Simulation summary

| Formula | Space group | System | Functional | Remark | Result |
|---|---|---|---|---|---|
| C9H6CoN6O2 | C2/m | (100) surface, ending in N over N | r²SCAN+rVV10 | - | outer atoms move out from slab middle (N) -0.23 Å |
| ZnMnSnF₆ (zinc manganese tin fluoride) | P3̄1c | (101̄0) face, outermost layer Zn (out of ZnMn), subsurface half a layer of F, half a layer of F, Mn (out of ZnMn) and Sn₂F₄ | r²SCAN+U | - | outer atoms move out from slab middle (Zn) -0.44 Å |
| (100)-oriented cubic inverse perovskite Ca₃SiO surface | - | outermost layer half a layer of Ca₂O, subsurface CaSi | r2SCAN meta-GGA | The ionisation energy lies outside the usual range, so it may be wrong | outer atoms move out from slab middle (O) -0.15 Å |
| (001)-oriented La₃GaOS₅ surface | Pnma | outermost layer GaS, subsurface S and La | r2SCAN meta-GGA | - | outer atoms move out from slab middle (S) -0.40 Å; outer atoms move out from slab middle (Ga) -1.09 Å |
| ZnVO3 | P-1 | (010) surface, ending in O over VO | r2SCAN meta-GGA | - | outer atoms move out from slab middle (O) 0.01 Å |
| WCoP2 | P63/mmc | (10-14) surface, ending in P over P and W2Co2 | r2SCAN meta-GGA | - | outer atoms move out from slab middle (P) -0.02 Å |
| ZrS (zirconium sulfide) | P4/nmm | (110) face, outermost layer ZrS, subsurface ZrS | r2SCAN meta-GGA | - | outer atoms move out from slab middle (Zr) -0.22 Å; outer atoms move out from slab middle (S) 0.23 Å |
| LaBiAl₂O₆ (lanthanum bismuth aluminum oxide) | Imm2 | (110) face, outermost layer Bi₀.₅O₁.₅ (out of BiO₂), subsurface Al | r2SCAN meta-GGA | - | outer atoms move out from slab middle (Bi) 0.13 Å |